{"compound": "MgZnAl4O8", "space_group": "F-43m", "system": "neutral H interstitial, 28-atom cell", "method": "WC", "total spin magnetic moment of the cell [μB]": 1, "largest atomic spin magnetic moment [μB]": 0.571}
{"compound": "Sr₂MgReO₆", "space_group": "Fm3̄m, no. 225", "system": "F_O center, 1 out of 24", "method": "SevenNet-l3i5 (machine-learned potential)", "ΔE_sub [eV]": -0.65}
{"compound": "Pd₃PtGeSi₃", "space_group": "Pm, no. 6", "method": "PBE", "ρ_calc [g/cc]": 8.973, "average nearest-neighbour interatomic distance [Å]": 2.464, "lattice constant a [Å]": 5.666, "lattice constant b [Å]": 3.555, "unit-cell edge length c [Å]": 6.168, "β angle of the conventional unit cell [deg]": 90.09}
{"compound": "ScMo₂Ga₄(101) surface", "space_group": "I4/mmm, no. 139", "system": "thickness t = 12.3 Å", "method": "MACE-MPA-0 (machine-learned potential)", "surface formation energy [J/m^2]": 1.40}
{"compound": "Ta₂W₂Mo₃", "space_group": "C2/m, no. 12", "method": "PBEsol", "volume per atom [Å³/atom]": 16.0}
{"compound": "YSc₅N₆", "space_group": "P3̄m1, no. 164", "method": "PBEsol", "lattice constant a [Å]": 3.209, "unit-cell edge length c [Å]": 15.72}
{"compound": "SnGeSi", "space_group": "C2/m", "system": "(001) surface, 5.3 Å film, hydrogen-capped", "method": "HSE06", "calculated direct band gap [eV]": 2.046}
{"compound": "B19 WIr(100) surface", "system": "thickness t = 11.1 Å", "method": "WC", "workfunction [eV]": 5.14}
{"compound": "Sn4Si4C5Ge3", "space_group": "Pm", "system": "N substituting for C (next to 2 Si and 2 Sn), 1 in 10", "method": "r²SCAN", "lattice constant a [Å]": 6.332, "lattice constant b [Å]": 3.501, "unit-cell edge length c [Å]": 12.28, "mean dopant–neighbour distance over the 4 closest atoms [Å]": 2.177, "lattice volume change on a per-atom basis [%]": 0.234}
{"compound": "ScInN₂", "system": "film, in (100) orientation,, ~10 Å thick ({110} of the parent cubic lattice), outermost Sc replaced by Ga", "method": "PBEsol", "average nearest-neighbour interatomic distance [Å]": 2.080, "vertical height h between the lowest and highest atoms [Å]": 8.317, "distance from a substituent to the closest unsubstituted atom of the slab [Å]": 1.864}
{"compound": "In₂Ga₂SSe₃", "space_group": "Cm, no. 8", "system": "ultrathin sheet, 2-layer stack", "method": "PBE+D3(BJ)", "calculated bandgap energy [eV]": 1.24}
{"compound": "thortveitite-type In₂Ge₂O₇(110) surface", "space_group": "C2/m, no. 12", "system": "thickness t = 15.9 Å", "method": "PBE", "IP [eV]": 7.37}
{"compound": "Sc₄S₃Se₃", "system": "ultrathin sheet", "method": "PBE", "lattice constant a [Å]": 3.807, "lattice constant b [Å]": 6.591, "vertical height h between the lowest and highest atoms [Å]": 6.328}
{"compound": "Si5Ge4Sn", "space_group": "Imm2", "system": "neutral Si vacancy (site 4 of 5), 50-atom cell, from the pure elements", "method": "PBE", "formation energy E_f [eV]": 0.75}
{"compound": "In₂GaAlSb₄(010) surface", "space_group": "Cm, no. 8", "system": "thickness t = 4.5 Å", "method": "PBE", "electron affinity (EA) [eV]": 3.79}
{"compound": "Co2Pd", "space_group": "P-3m1", "method": "PBE", "lattice constant a [Å]": 2.629, "unit-cell edge length c [Å]": 6.301, "ρ_calc [g/cc]": 9.875, "average nearest-neighbour interatomic distance [Å]": 2.495, "smallest interatomic separation [Å]": 2.427}